Compound	Space group	System	Theory	Result
Ca3CoNi7Cu	Cm	-	r²SCAN	E_f -0.07 eV/atom
hexagonal Sc3Ni2CuGa3	P-62m, No. 189	spin-restricted	r²SCAN	E_f -0.63 eV/atom
monoclinic Li2CuF4	P2/c, No. 13	-	r²SCAN	maximum local moment m_max 0.76 Bohr magnetons; saturation magnetisation μ_0M_s 0.00 T; lowest energy among non-FM spin configurations, referenced to FM -1 meV per magnetic atom
monoclinic FrFeSn2O6	P2/m, No. 10	-	r2SCAN+U	E_f -1.83 eV/atom